First-principles data

Crystal & Symmetry & Case & Functional & Root-mean-square displacement of Ba along one axis at 298 K by r2SCAN [Å] \\
\hline
BaS$_2$ & C2/c & element: Ba & r2SCAN, harmonic & 0.118 \\